Formula & Space group & Method & Lowest zone-centre optic mode frequency (negative when imaginary) [cm⁻¹] \\
\hline
Rb2NbBr2I4 & C2/m & PET-MAD-S 1.6 (machine-learned potential) & 13.22 \\
Zn$_3$Cu$_2$PtHf$_3$ & P$\bar{6}$2m & DFT (PBEsol) & 91.25 \\
CdGaSbSe & R3m & DFT (PBEsol) & 38.35 \\
GaNi$_2$Ca & P6$_3$/mmc & DFT (PBEsol) & 45.67 \\
CaCs$_2$Cl$_2$I$_2$ & I4/mmm & PBEsol+D3(BJ) & 31.48 \\
Al$_3$AgY$_4$ & P4/mmm & DFT (PBEsol) & 65.73 \\
NiTaSi & P$\bar{6}$2m & DFT (PBEsol) & 108.1 \\
IrHf$_2$ & I4/mmm & DFT (PBEsol) & 115.7 \\